We ran r²SCAN on a Mn₂FeIr(100) slab (P4/mmm, #123) and found that its surface energy is 2.39 J m⁻².
When a Cu₄AlTe₅(100) slab (I4̄, #82) is calculated with r²SCAN+rVV10, the surface energy is 0.54 J m⁻².
We ran r²SCAN+rVV10 on a CsIBr₂(110) slab (Pnma, #62) and found that its surface energy is 0.20 J m⁻².
We ran r²SCAN on a Nb₁₁O₁₄(AsO₄)₉(120) slab (P4̄, #81) and found that its surface energy is 1.17 J m⁻².
When the (110) surface of K2PrCl5 (Pnma) is calculated with r²SCAN+rVV10, the surface energy is 0.35 J m⁻².
We ran r²SCAN on the (11-28) surface of Nb3VN4 (P63/mmc) and found that its surface energy is 2.89 J m⁻².
We ran r²SCAN on a CaF2-type NiSi₂(111) slab (spin-paired calculation) and found that its surface energy is 1.14 J m⁻².
When a cubic perovskite NaSbO₃(100) slab is calculated with r²SCAN (remark: may be polar), the surface energy is 1.38 J m⁻².